Computed values

According to GGA-PBEsol, Fe10GaB3 (Fm-3m) has a mean spin polarisation of a current that phonons alone scatter of 63 %, a largest spin polarisation along any direction of a current that phonons alone scatter of 63 %, a size of the mean spin polarisation of a current that phonons alone scatter of 63 % and a phonon-limited resistivity at 300 K along the best direction of 120.79 μΩ cm.
At the GGA-PBEsol level, Fe5Ir3 (Cmmm) shows a mean spin polarisation of a current that phonons alone scatter of 47 %, a largest spin polarisation along any direction of a current that phonons alone scatter of 54 %, a size of the mean spin polarisation of a current that phonons alone scatter of 47 % and a phonon-limited resistivity at 300 K along the best direction of 24.41 μΩ cm.
At the GGA-PBEsol level, Fe13Si2 (P-1) shows a mean spin polarisation of a current that phonons alone scatter of 59 %, a largest spin polarisation along any direction of a current that phonons alone scatter of 68 %, a size of the mean spin polarisation of a current that phonons alone scatter of 59 % and a phonon-limited resistivity at 300 K along the best direction of 25.38 μΩ cm.
At the GGA-PBEsol level, Fe14TiSi (Cmmm, no. 65) shows a mean spin polarisation of a current that phonons alone scatter of 12 %, a largest spin polarisation along any direction of a current that phonons alone scatter of 25 %, a size of the mean spin polarisation of a current that phonons alone scatter of 12 % and a phonon-limited resistivity at 300 K along the best direction of 20.31 μΩ cm.
At the GGA-PBEsol level, Ni4Co4Fe (I4/mmm, no. 139) shows a mean spin polarisation of a current that phonons alone scatter of 94 %, a largest spin polarisation along any direction of a current that phonons alone scatter of 95 %, a size of the mean spin polarisation of a current that phonons alone scatter of 94 % and a phonon-limited resistivity at 300 K along the best direction of 2.23 μΩ cm.
At the GGA-PBEsol level, Al2Fe3 (Fdd2, no. 43) shows a mean spin polarisation of a current that phonons alone scatter of 72 %, a largest spin polarisation along any direction of a current that phonons alone scatter of 84 %, a size of the mean spin polarisation of a current that phonons alone scatter of 72 % and a phonon-limited resistivity at 300 K along the best direction of 29.54 μΩ cm.
At the GGA-PBEsol level, L12 GaFe3 (Pm-3m, no. 221) shows a mean spin polarisation of a current that phonons alone scatter of 40 %, a largest spin polarisation along any direction of a current that phonons alone scatter of 40 %, a size of the mean spin polarisation of a current that phonons alone scatter of 40 % and a phonon-limited resistivity at 300 K along the best direction of 21.61 μΩ cm.
According to GGA-PBEsol, Fe13Ga3 (Amm2) has a mean spin polarisation of a current that phonons alone scatter of 86 %, a largest spin polarisation along any direction of a current that phonons alone scatter of 87 %, a size of the mean spin polarisation of a current that phonons alone scatter of 86 % and a phonon-limited resistivity at 300 K along the best direction of 23.20 μΩ cm.
According to GGA-PBEsol, MnW2VB4 (Pmm2, no. 25) has a mean spin polarisation of a current that phonons alone scatter of -19 %, a largest spin polarisation along any direction of a current that phonons alone scatter of 56 %, a size of the mean spin polarisation of a current that phonons alone scatter of 19 % and a phonon-limited resistivity at 300 K along the best direction of 14.71 μΩ cm.
At the GGA-PBEsol level, layered double perovskite Co2LaBaO6 shows a mean spin polarisation of a current that phonons alone scatter of 49 %, a largest spin polarisation along any direction of a current that phonons alone scatter of 51 %, a size of the mean spin polarisation of a current that phonons alone scatter of 49 % and a phonon-limited resistivity at 300 K along the best direction of 32.27 μΩ cm.
At the GGA-PBEsol level, Co2Fe6Mn (C2/m, no. 12) shows a mean spin polarisation of a current that phonons alone scatter of -2 %, a largest spin polarisation along any direction of a current that phonons alone scatter of 15 %, a size of the mean spin polarisation of a current that phonons alone scatter of 2 % and a phonon-limited resistivity at 300 K along the best direction of 16.48 μΩ cm.
According to GGA-PBEsol, Co2B (dicobalt boride) (I4/mcm, no. 140) has a mean spin polarisation of a current that phonons alone scatter of 78 %, a largest spin polarisation along any direction of a current that phonons alone scatter of 84 %, a size of the mean spin polarisation of a current that phonons alone scatter of 78 % and a phonon-limited resistivity at 300 K along the best direction of 11.40 μΩ cm.
According to GGA-PBEsol, AlFe14Mn (Cmmm, no. 65) has a mean spin polarisation of a current that phonons alone scatter of 30 %, a largest spin polarisation along any direction of a current that phonons alone scatter of 32 %, a size of the mean spin polarisation of a current that phonons alone scatter of 30 % and a phonon-limited resistivity at 300 K along the best direction of 30.01 μΩ cm.
At the GGA-PBEsol level, SnAlNi14 (P4/mmm, no. 123) shows a mean spin polarisation of a current that phonons alone scatter of 78 %, a largest spin polarisation along any direction of a current that phonons alone scatter of 83 %, a size of the mean spin polarisation of a current that phonons alone scatter of 78 % and a phonon-limited resistivity at 300 K along the best direction of 7.27 μΩ cm.
At the GGA-PBEsol level, Al5Mn2Ti (I4/mmm, no. 139) shows a mean spin polarisation of a current that phonons alone scatter of -6 %, a largest spin polarisation along any direction of a current that phonons alone scatter of 38 %, a size of the mean spin polarisation of a current that phonons alone scatter of 6 % and a phonon-limited resistivity at 300 K along the best direction of 20.05 μΩ cm.
At the GGA-PBEsol level, Ni8MnMg3 (R3m, no. 160) shows a mean spin polarisation of a current that phonons alone scatter of 56 %, a largest spin polarisation along any direction of a current that phonons alone scatter of 57 %, a size of the mean spin polarisation of a current that phonons alone scatter of 56 % and a phonon-limited resistivity at 300 K along the best direction of 18.96 μΩ cm.